First-principles data

P213 PdGa(111) on a P63/mmc molybdenum diselenide (0001) substrate | r2SCAN+rVV10 with HSE06 band edges (remark: this method failed a lab check: a barrier's change between two metals on one substrate) | n-type barrier height 0.517 eV | p-type barrier height 0.885 eV
HfS2 on PdSe2 | r2SCAN+rVV10 | Eb 14.1 meV/Å^2 | interlayer distance 3.24 Å | interfacial dipole 0.0883 eV
Pnma zirconium monogermanide (110)/Pbam Bi2Al4O9(010) | r2SCAN+rVV10 (remark: this method failed a lab check: work of separation) | interface separation energy 1.19 J/m^2
interface of gallium antimonide with In0.25Ga0.75As0.5625Sb0.4375 on a (001) GaSb substrate | HSE06 with spin–orbit coupling | conduction band lineup (In0.25Ga0.75As0.5625Sb0.4375 measured from GaSb) -0.551 eV | valence band lineup (GaSb measured from In0.25Ga0.75As0.5625Sb0.4375) 0.153 eV | computed band gap of GaSb 0.589 eV | computed band gap of In0.25Ga0.75As0.5625Sb0.4375 0.192 eV
P4/mmm TaRu(101) on F-43m CdTe(100) | r2SCAN+rVV10 | shortest interatomic distance across the interface 2.61 Å | interfacial dipole -0.900 eV
P4/nmm zirconium monosulfide (001) on a Fm-3m strontium oxide (100) substrate | r2SCAN+rVV10 with HSE06 band edges (remark: this method failed a lab check: a barrier's change between two metals on one substrate) | n-type barrier height 1.85 eV | p-type barrier height 2.93 eV
F-43m indium phosphide (100) with a P-4m2 InGaP2(100) [zincblende (110)] overlayer, coincidence cell 2 | r2SCAN+rVV10 with HSE06 band edges | valence band lineup (InGaP2 measured from InP) 0.163 eV | conduction band lineup (InGaP2 measured from InP) 0.562 eV
interface between Ba3Ni and a-ZrO2 | r2SCAN meta-GGA (remark: a learned potential made the glass; this method failed a lab check: effective work function on HfO₂) | effective metal work function 3.52 eV
Fm-3m Ag(111) on R-3m RbSmO2(10-14) | r2SCAN+rVV10 | shortest interatomic distance across the interface 2.35 Å | interfacial dipole 2.16 eV
Pca21 zirconia(100) with a Cmcm magnesium dititanate (110) overlayer | r2SCAN+rVV10 with HSE06 band edges | valence band lineup (MgTi2O5 measured from ZrO2) -0.0161 eV | conduction band lineup (MgTi2O5 measured from ZrO2) -1.07 eV
I-42d cadmium germanium arsenide (100)/P63/mmc lithium peroxide (0001) | r2SCAN+rVV10 | interface separation energy 0.607 J/m^2 | shortest interatomic distance across the interface 2.34 Å | interfacial dipole 1.38 eV
Fm-3m silver(110)/R-3m sodium bifluoride (01-12) | r2SCAN+rVV10 | shortest interatomic distance across the interface 2.68 Å | interfacial dipole 0.567 eV
Cmcm hafnium digermanide (010) on a Pca21 cobalt sulfarsenide (010) substrate | r2SCAN+rVV10 with HSE06 band edges (remark: this method failed a lab check: a barrier's change between two metals on one substrate) | n-type barrier height 0.645 eV | p-type barrier height 1.14 eV
Zn2InSbO6 (R3) | r2SCAN meta-GGA | shear modulus μ 74 GPa | E 195 GPa
P21/c hafnium oxide (10-1)/I4/mcm barium ditelluride (112) | r2SCAN+rVV10 | interface separation energy 1.10 J/m^2 | shortest interatomic distance across the interface 2.52 Å | interfacial dipole 0.0201 eV
I-42d copper indium sulfide (110) with a Fm-3m barium selenide (100) overlayer | r2SCAN+rVV10 with HSE06 band edges | valence band lineup (BaSe measured from CuInS2) -0.413 eV | conduction band lineup (BaSe measured from CuInS2) 1.07 eV
P41212 tellurium dioxide (101)/C2/c tin niobate (001) | r2SCAN+rVV10 | interface separation energy 0.676 J/m^2 | shortest interatomic distance across the interface 1.97 Å | interfacial dipole -1.06 eV
Fm-3m LaTe(100) on Pm-3m CsPbCl3(100) | r2SCAN+rVV10 (remark: this method failed a lab check: work of separation) | interface separation energy 0.601 J/m^2
Pnma BaCu2S2(101)/Fm-3m strontium fluoride (111) | r2SCAN+rVV10 | interface separation energy 0.582 J/m^2 | shortest interatomic distance across the interface 2.76 Å
Fm-3m Au(110) on Pnma BaCu2S2(101) | r2SCAN+rVV10 | shortest interatomic distance across the interface 2.51 Å | interfacial dipole 0.678 eV
Pm-3m MgPd(110) on a P-4m2 Si3Ge(112) [diamond structure (110)] substrate | r2SCAN+rVV10 with HSE06 band edges (remark: this method failed a lab check: a barrier's change between two metals on one substrate) | n-type barrier height 0.486 eV | p-type barrier height 0.339 eV
scandium phosphate (100) with a ruthenium(0001) overlayer | r2SCAN+rVV10 | interfacial distance 2.05 Å
P6/mmm YGa2(0001) on Cc Cu2SiS3(010) | r2SCAN+rVV10 | shortest interatomic distance across the interface 2.67 Å | interfacial dipole -1.38 eV
MnYSi (P4/nmm, tetragonal) | r2SCAN meta-GGA | in-plane strain for the best match to the Si(001) substrate without symmetry breaking 4.4 % | minimum matching area on Si(001) within 2% lattice mismatch 133 Å² | ε_misfit for the best simple lattice match to Si(001) without symmetry breaking 4.4 % | misfit strain for the best simple lattice match to Si(001) 4.4 %